[ωB97M-V//ωB97X-D3(BJ)] gas-phase dissociative electron attachment e⁻ + Sn(OMe)3 → Sn(OMe)2⁻ + OCH3 (remark: not checked against measurements): minimum energy thermochemically required for the reaction at 0 K = 0.46 eV
[ωB97M-V//ωB97X-D3(BJ)] gas-phase dissociative ionization e⁻ + TiMeF → TiF⁺ + CH3 + 2 e⁻ (remark: not checked against measurements): minimum energy thermochemically required for the reaction at 0 K = 9.58 eV
[CCSD(T)//ωB97X-D3(BJ)] ionizing electron–Se(SH)2 collision producing Se(SH) + SH⁺ + 2e in the gas phase (remark: not checked against measurements): minimum energy thermochemically required for the reaction at 0 K = 12.47 eV
[B2GP-PLYP-D3(BJ)//ωB97X-D3(BJ)] reaction BHCl(g) + e⁻ → BH⁺(g) + Cl(g) + 2e⁻ (remark: not checked against measurements): minimum energy thermochemically required for the reaction at 0 K = 14.01 eV
[PBE0-D3(BJ)//ωB97X-D3(BJ)] gas-phase dissociative electron attachment e⁻ + SiCl(OMe)2 → Si(OMe)2 + Cl⁻ (remark: not checked against measurements): minimum energy thermochemically required for the reaction at 0 K = -0.63 eV
[PBE0-D3(BJ)//ωB97X-D3(BJ)] dissociative electron attachment to gas-phase SiF3(OCH2CF3) yielding SiF2(OCH2CF3)⁻ + F (remark: not checked against measurements): minimum energy thermochemically required for the reaction at 0 K = 4.32 eV
[B2GP-PLYP-D3(BJ)//ωB97X-D3(BJ)] the gas-phase dissociative ionization e⁻ + HfMe → Hf + CH3⁺ + 2 e⁻ (remark: not checked against measurements; an atom's spin-orbit lowering may be too small): minimum energy thermochemically required for the reaction at 0 K = 12.71 eV
[CCSD(T)//ωB97X-D3(BJ)] gas-phase dissociative electron attachment e⁻ + SiH2(NHMe2) → SiH2⁻ + HNMe2 (remark: not checked against measurements): minimum energy thermochemically required for the reaction at 0 K = 0.35 eV